orthorhombic GaCoTb (Pnma, #62), NM calculation
functional: DFT-PBE
bulk modulus B: 96 GPa

tetragonal AsF₅ (I4, #79)
functional: r2SCAN+rVV10
bulk modulus B: 15 GPa

monoclinic Pt₂Na₃RbC₄ (C2, #5)
functional: r2SCAN+rVV10
bulk modulus B: 46 GPa

rhombohedral AlNi₃RbO₈ (R3m, #160)
functional: r2SCAN+rVV10
bulk modulus B: 65 GPa

tetragonal Cr₂MnO₆ (P4₂/mnm, #136)
functional: DFT-PBE
bulk modulus B: 229 GPa

Pa2TcCu (Fm-3m)
functional: DFT-r2SCAN
bulk modulus B: 135 GPa

tetragonal OsWTa (P4mm, #99)
functional: DFT-r2SCAN
bulk modulus B: 301 GPa

tetragonal Al₂Os₄EuSi₂ (I4/mmm, #139)
functional: DFT-r2SCAN
bulk modulus B: 176 GPa

Na5I4Cl (Cmc21)
functional: DFT-PBE
bulk modulus B: 15 GPa

Nb4SiTe2S2 (I4/mmm)
functional: r2SCAN+rVV10
bulk modulus B: 59 GPa

tetragonal CoZrGe (P4/nmm, #129)
functional: DFT-r2SCAN
bulk modulus B: 129 GPa

cubic Ni₂TiMg (Fm3̄m, #225)
functional: DFT-r2SCAN
bulk modulus B: 140 GPa

rhombohedral MgLiF₃ (R3̄, #148)
functional: DFT-r2SCAN
bulk modulus B: 71 GPa

MnPt2Zn (P4/mmm)
functional: DFT-r2SCAN
bulk modulus B: 185 GPa

ZrTi2Nb (Pmmn)
functional: DFT-PBE
bulk modulus B: 111 GPa

ThCr2Si2-type Pd₂SrSb₂ (I4/mmm, #139)
functional: DFT-r2SCAN
bulk modulus B: 78 GPa

orthorhombic Hg₃Cs₂S₄ (Ibam, #72)
functional: r2SCAN+rVV10
bulk modulus B: 28 GPa

TaFeAs (Pnma)
functional: DFT-PBE
bulk modulus B: 229 GPa

ε-ZrH2 (I4/mmm)
functional: DFT-PBE
bulk modulus B: 132 GPa
observed: bulk modulus = 125 GPa

monoclinic CsC₂N₃ (C2, #5)
functional: r2SCAN+rVV10
bulk modulus B: 27 GPa

cubic CdLi₂Ge (F4̄3m, #216)
functional: DFT-r2SCAN
bulk modulus B: 49 GPa

orthorhombic NiTmB₂ (Pnma, #62)
functional: DFT-PBE
bulk modulus B: 157 GPa

hexagonal TmTlTe₂ (P6₃/mmc, #194)
functional: r2SCAN+rVV10
bulk modulus B: 37 GPa

trigonal Mg₄YbBaP₄ (P3̄m1, #164)
functional: DFT-r2SCAN
bulk modulus B: 59 GPa